| compound | space group | case | method | remark | result |
|---|---|---|---|---|---|
| C3 Si2 Ta1 | I$\bar{4}$m2, No. 119 | (1 0 0) face, thickness t = 7.9 Å | MS1 | - | mean density of states in a window of roughly ±0.2 eV centred on E$_F$ 0.420 states/eV per atom |
| Al2 Ta3 | P4/mbm, No. 127 | - | HISS+SOC | - | mean density of states in a window of roughly ±0.2 eV centred on E$_F$ 0.247 states/eV per atom |
| Al1 Cu2 Ta1 | P4mm, No. 99 | - | DFT (PBEsol) | - | mean density of states in a window of roughly ±0.2 eV centred on E$_F$ 0.362 states/eV per atom; Fermi-surface average of v$_F$ 5.948 10⁵ m/s; isotropic shear modulus μ (Hill approximation) 71.61 GPa; Young's modulus E in the Hill approximation 187.8 GPa; c$_{11}$ 263.9 GPa; c$_{12}$ 106.7 GPa |
| Ti2TaNbN4 | I4/mmm | (100) surface, 8.6 Å film | HSE06 hybrid DFT | - | mean density of states in a window of roughly ±0.2 eV centred on E$_F$ 0.366 states/eV per atom |
| Co2 Fe3 Ni1 | P3m1, No. 156 | (11$\bar{2}$0) face, thickness t = 6.1 Å | r2SCAN meta-GGA | not the ground state | mean density of states in a window of roughly ±0.2 eV centred on E$_F$ 0.702 states/eV per atom; near-E$_F$ spin polarization -60.85 %; largest on-site spin moment 3.223 Bohr magnetons |
| Ga1 La1 Pd2 | R$\bar{3}$m, No. 166 | (11$\bar{2}$0) face, thickness t = 4.4 Å | TM | - | mean density of states in a window of roughly ±0.2 eV centred on E$_F$ 0.450 states/eV per atom |
| Au1 Sc1 | - | (110)-cut slab, thickness ~14 Å, Li replacing the outermost Sc atoms | HSE06 hybrid DFT | - | mean density of states in a window of roughly ±0.2 eV centred on E$_F$ 0.479 states/eV per atom |
| URu2Si2 | I4/mmm | (100) surface, 4.1 Å film | DFT-LDA | not the ground state | mean density of states in a window of roughly ±0.2 eV centred on E$_F$ 1.799 states/eV per atom; near-E$_F$ spin polarization 49.69 %; largest on-site spin moment 1.582 Bohr magnetons |
| BaPtZn | P-6m2 | (11-20) surface, 4.4 Å film | r2SCAN meta-GGA | doubtful | mean density of states in a window of roughly ±0.2 eV centred on E$_F$ 0.384 states/eV per atom |
| Pt2 Rh1 Ti3 | - | (110)-cut slab, thickness ≈ 8 Å, indexed as {110} in the underlying tetragonal cell, Pd substituted for the outermost Pt | HSE06 hybrid DFT | - | mean density of states in a window of roughly ±0.2 eV centred on E$_F$ 0.572 states/eV per atom; near-E$_F$ spin polarization 26.35 %; largest on-site spin moment 1.190 Bohr magnetons |
| La6 N1 O5 | C2/m, No. 12 | (0 1 0) face, thickness t = 5.4 Å | HSEsol | - | mean density of states in a window of roughly ±0.2 eV centred on E$_F$ 0.658 states/eV per atom |
| ordered Hf$_{0.5}$Zr$_{0.5}$N | C2/m, No. 12 | (0 1 0) face, thickness t = 7.9 Å | r2SCAN meta-GGA | - | mean density of states in a window of roughly ±0.2 eV centred on E$_F$ 0.523 states/eV per atom |